First-principles data

## ordered LaNiGe0.5Si0.5 (space group P-6m2)
MACE-MPA-0 (machine-learned potential) results
remark: without LO-TO splitting
highest zone-center phonon: 256 cm-1

## Al8Ge (space group I4/mmm), Ga_{Al} (next to 11 Al and 1 Ge), 1 of 24 replaced
HSE06 hybrid DFT results
remark: doubtful: it includes the strain energy of another functional's geometry
substitution energy: 0.16 eV

## ordered Rb2Se0.5Te0.5 (space group R-3m)
HSE06 hybrid DFT results
computed band gap: 2.57 eV

## NbWCrN3 (space group Cm)
DFT (PBEsol) results
lattice constant a: 5.016 Å
lattice constant b: 2.862 Å
lattice constant c: 8.344 Å